Calculations on GeMo8N32Zn23 in P1 (NM calculation) with r2SCANh yield a heat of formation of -0.32 eV atom⁻¹.

With DFT (r2SCAN), we obtain for DyPt3Si2 in C2/m a bulk modulus B of 180 GPa.

With DFT (r2SCAN), we obtain for AlAs7Be8GdNa7O32 in C2 a heat of formation of -2.21 eV atom⁻¹.

With DFT (r2SCAN), we obtain for BeMgNaScSe5Zn in R3m a theoretical density of 4.14 g/cm^3, a formation energy ΔE_cp relative to the most competing phases of 59 meV per atom and an E_coh per atom of 3.80 eV atom⁻¹.